DFT results

PBEsol predicts that NiPt$_3$Ge$_2$ (No. 26) has a polycrystalline transverse sound velocity of 1.625 km s⁻¹ and a θ$_D$ from the mean sound velocity of 224.0 K. PBEsol predicts that Rh$_2$Co$_3$ (No. 139) has a polycrystalline transverse sound velocity of 3.459 km s⁻¹ and a θ$_D$ from the mean sound velocity of 504.3 K.